Computed values

RhPt6Ge (Fmmm)
functional: r²SCAN
absorption of a small sphere in water (400 to 700 nm): 12 μm²/μm³
absorption of a small sphere in water (700 to 1350 nm): 2.4 μm²/μm³

NbO4Rh (C2/m)
functional: r²SCAN
electrons per atom (filled shells, Rh 4d): 7.2
band centre from the valence band top (filled shells, Rh 4d): -2.57 eV
electrons per atom (filled shells, Nb 4d): 2.6
band centre from the valence band top (filled shells, Nb 4d): -5.15 eV
electrons per atom (filled shells, O 2p): 4.8
band centre from the valence band top (filled shells, O 2p): -4.44 eV

GaHI4 (P-1)
functional: r²SCAN+rVV10
volume: 35 Å³/atom

Mg2P7Ru12 (P-6)
functional: r²SCAN
absorption of a small sphere in water (400 to 700 nm): 11 μm²/μm³
absorption of a small sphere in water (700 to 1350 nm): 3.4 μm²/μm³

As2FeO4 (P4_2/mbc)
functional: HSE06
computed band gap: 2.8 eV

Ag2EuKTe4 (P4mm)
functional: r²SCAN+rVV10
states at the Fermi level per eV per atom of its element (Ag 4d): 0.041
states at the Fermi level per eV per atom of its element (Eu 5d): 0.066
states at the Fermi level per eV per atom of its element (Eu 4f): 3.35
states at the Fermi level per eV per atom of its element (Te 5s): 0.011
states at the Fermi level per eV per atom of its element (Te 5p): 0.25

C6H7NO5 (P-1)
functional: r²SCAN+rVV10 shifted to the HSE06 gap
onset of direct absorption at 1 per μm: 4.29 eV
computed onset above band gap: 0.07 eV
onset of direct absorption at 10 per μm: 4.37 eV
direct absorption at 589 nm: 0.00 per μm
efficiency of an ideal solar cell 0.5 μm thick by direct absorption: 0.0 %

Al2O6Te (Pnnm)
functional: r²SCAN
field gradient Vzz (Al): 1.12 ×10²¹ V/m²
field gradient's asymmetry (Al): 0.48
quadrupole coupling size (Al): 3.95 MHz
highest NQR line (Al): 1.14 MHz
field gradient Vzz (Te): -9.93 ×10²¹ V/m²
field gradient's asymmetry (Te): 0.37